According to r²SCAN+rVV10, the vacancy-ordered double perovskite I₆PdRb₂ (1 1 1) surface (top layer RbI₃, then Pd) has an outward displacement of the outermost I atoms relative to the slab centre of 0.01 Å and an outward displacement of the outermost Rb atoms relative to the slab centre of -0.27 Å. At the r²SCAN level, the beta-AlNi (1 0 0) surface (top layer a half-occupied layer of Ni, then Al) shows an outward displacement of the outermost Ni atoms relative to the slab centre of -0.15 Å. According to r²SCAN with HSE06 band edges, vanadium on the tantalum site in tetragonal O₂₅Ta₉V (I4̄, No. 82) (8g site at (0.12, 0.68, 1.0), under growth conditions most favorable to the defect) has a formation energy with the Fermi level at midgap of 0.87 eV. At the r²SCAN with HSE06 band edges level, magnesium-site lithium in beta-Mg₂O₄Si (under growth conditions most conducive to the defect, on the 4a site at (0, 0, 0)) (remark: further charges may be stable) shows a formation energy at the VBM for charge state +1 of 2.40 eV, a formation energy at the VBM for charge state 0 of 1.66 eV and a formation energy at the VBM for charge state -1 of 3.00 eV. At the r²SCAN level, LaRu4P12 (Im-3) shows a formation enthalpy of -0.77 eV/atom. According to r²SCAN+U, the (1 0 0) surface plane of cavoite (CaO₇V₃) (top layer Ca, then 2 O, O and 2 V) has a surface energy per unit area of 0.78 J/m^2. According to r²SCAN, the tetragonal AgPt₃Zn₂ (1 0 3) surface (P4/mmm, No. 123) (top layer Pt, then PtAgZn₂) has an isotropic part of the surface stress tensor (positive for tension) of 2.6 N/m. At the r²SCAN level, a neutral boron vacancy in orthorhombic BPd₂ (Pnnm, No. 58) (in the boron-rich limit) shows a ΔEf without atomic relaxation of 0.70 eV and a net moment change of 0.0 μB. According to r²SCAN+rVV10, the trigonal ordered ZnTe₀.₈Se₀.₂ (101̄0) surface (P3m1, No. 156) (top layer Zn₅Te₅, then Zn₅Te₃Se₂, from the bulk band edges) has an ionization energy of 5.33 eV. According to r²SCAN+rVV10 with HSE06 band edges, carbon on the fluorine site in trigonal CF₂Sc₂ (P3̄m1, No. 164) (remark: further charges may be stable) has a (3+/2+) triple donor level above the valence band of 0.81 eV, a (3+/2+) triple donor level below the conduction band of 1.05 eV, a (2+/+) double donor level above the valence band of 0.90 eV, a (2+/+) double donor level below the conduction band of 0.95 eV, a (+/3-) transition level above the valence band of 1.47 eV and a (+/3-) transition level below the conduction band of 0.39 eV. At the r²SCAN level, the (10-11) surface of LaNiO3 (R-3c) (ending in half a plane of LaO over O) shows an outward displacement of the outermost La atoms relative to the slab centre of -0.03 Å and an outward displacement of the outermost O atoms relative to the slab centre of -0.18 Å. At the r²SCAN+U level, the monoclinic CoMg₅O₆ (1 1 1) surface (C2/m, No. 12) (top layer Mg₂O₂, then MgCoO₂) shows a local moment on the cobalt atoms nearest the surface of 2.50 μB. At the r²SCAN level, a chemically disordered alloy of Pd₀.₇₃₃Cu₀.₂₆₇RhO₂ (R3̄m, No. 166) shows an average first-neighbour Cu–O interatomic distance of 1.88 Å and an average first-neighbour Pd–O interatomic distance of 1.99 Å. At the r²SCAN level, the (001) surface of Sr2YTaO6 (P21/c) (ending in 2 O over YTa and, on the other side, ending in O over 2 Sr) shows an averaged surface energy E_surf of 1.20 J/m^2, an energy of filled surface states above the top of the valence band of 0.81 eV and a tensile surface stress averaged over both faces and all in-plane directions of 0.9 N/m. At the r²SCAN level, C on Si's site next to O on N's site in beta-Si3N4 (P63/m) shows a lowest energy found at a separation of 3.38 Å relative to the nearest-neighbor pair (charge state +1) of 1.78 eV and a lowest energy found at a separation of 3.91 Å relative to the nearest-neighbor pair (charge state +1) of 1.81 eV. At the r²SCAN+rVV10 with HSE06 band edges level, mercury-site lithium in rhombohedral HgNa₄P₂ (R3̄m, No. 166) (remark: further charges may be stable) shows a number of unpaired electrons per defect of charge 0 of 1 and a number of unpaired electrons per defect of charge -1 of 0.00. At the r²SCAN with HSE06 band edges level, a tungsten vacancy in hexagonal O₂₂Sn₅W₈ (P6₃/m, No. 176) (Wyckoff site 12i, x = 0.06, y = 0.22, z = 0.56) (remark: further charges may be stable) shows an emission linewidth at room temperature for hole capture by the -1 charge state of 0.43 eV. At the r²SCAN+rVV10 level, the rhombohedral Ba₃Se₈V₂ (101̄1) surface (R3̄m, No. 166) (top layer a half-occupied layer of Ba, then BaSe, from the bulk band edges) shows an electron affinity of 3.40 eV. According to r²SCAN with HSE06 band edges, zinc on the titanium site in monoclinic B₂O₆TiZn (P2₁/c, No. 14) (remark: further charges may be stable) has a zero-phonon energy for electron capture at a centre of charge -1 of 2.68 eV, a relaxation energy for electron capture in charge state -1 of 1.05 eV, an average phonon energy for electron capture in charge state -1 of 92 meV, a lower bound on the electron–phonon coupling strength (Huang–Rhys S) for electron capture at defect charge -1 of 11.5, a classical barrier for nonradiative electron capture in the -1 charge state of 0.63 eV and a peak photon energy emitted if electron capture by the -1 charge state is radiative of 1.63 eV. According to r²SCAN+rVV10 with HSE06 band edges, interstitial Ca in anti-Ruddlesden-Popper Ca4Sb2O (I4/mmm) (remark: further charges may be stable) has a (2+/+) double donor level above the valence band of 1.51 eV, a (2+/+) double donor level below the conduction band of 0.03 eV, a (+/0) donor level above the valence band of 1.53 eV and a (+/0) donor level below the conduction band of 0.01 eV. According to HSE06, fluorine in an interstitial position next to sulfur on a lattice site in diamond cubic Si (Fd3̄m, No. 227) (remark: shallow levels aren't counted) has an upper limit of the stable charge-state range of 1 e and a lowest stable charge state of 0 e. At the r²SCAN level, the rhombohedral Ru₄Ti₃Zn (0001) surface (R3̄m, No. 166) (top layer Ru, then Ti) shows a WF of 3.99 eV. At the r²SCAN level, the hexagonal Ge₃Hf₅ (101̄0) surface (P6₃/mcm, No. 193) (top layer Ge, then Hf) shows a surface energy per unit area of 1.90 J/m^2. According to r²SCAN+rVV10 with HSE06 band edges, strontium-site yttrium in rock-salt SSr (remark: further charges may be stable) has a number of unpaired electrons per defect of charge +1 of 0.00 and a number of unpaired electrons per defect of charge 0 of 1. At the r²SCAN level, the (110) surface of SrB4S7 (Pmn21) (ending in S over Sr, from the bulk band edges) shows an electron affinity of 2.47 eV. According to r²SCAN, a neutral ruthenium vacancy in tetragonal RuSc₂Y (P4/mmm, No. 123) (in the ruthenium-rich limit) has a ΔEf without atomic relaxation of 2.21 eV and a net moment change of 0.0 μB. At the r²SCAN+rVV10 level, the tetragonal LaSbSc (1 0 1) surface (I4/mmm, No. 139) (top layer a half-occupied layer of Sc, then La) shows an outward displacement of the outermost Sc atoms relative to the slab centre of -0.12 Å. According to r²SCAN+U, the monoclinic Bi₂CrInO₆ (0 1 0) surface (P2₁/c, No. 14) (top layer O, then O and BiO, from the bulk band edges) has an ionization energy of 5.42 eV. At the r²SCAN+rVV10 with HSE06 band edges level, selenium on the sulfur site in tetragonal ordered CdSe₀.₅S₀.₅ (P4̄m2, No. 115) (under the most favorable growth conditions for the defect) shows a formation energy at the VBM for charge state +2 of 0.94 eV and a formation energy at the VBM for charge state 0 of 0.03 eV. At the r²SCAN level, B on Si's site next to O on C's site in 4H-SiC (P63mc) shows a pairing energy (positive if bound) for B_Si⁻ + O_C²⁺ ⇌ (B_Si–O_C)⁺ of 2.47 eV and a pairing energy (positive if bound) for B_Si⁻ + O_C⁺ ⇌ (B_Si–O_C)⁰ of 1.75 eV. At the r²SCAN+rVV10 with HSE06 band edges level, a tellurium vacancy in rhombohedral Sb₂SnTe₄ (R3̄m, No. 166) (Wyckoff position 6c at (0, 0, 0.13)) (remark: further charges may be stable) shows a (2+/0) transition level above the valence band of 0.23 eV and a (2+/0) transition level below the conduction band of 0.23 eV. At the HSE06 level, a chemically disordered alloy of Mn₀.₇₅Ni₀.₂₅WO₄ (P2/c, No. 13) shows a calculated band gap Eg of 3.20 eV.